Calculated properties

formula, system, functional, remark, "minimum segregation energy over all sites, relative to the most stable bulk W site (negative if bound) [eV]"
P at the Σ7 (321)[-111] symmetric tilt grain boundary in bcc W, 1.06 solute atoms per nm², RPBE, the same calculation in r2SCAN missed its lab check, -2.33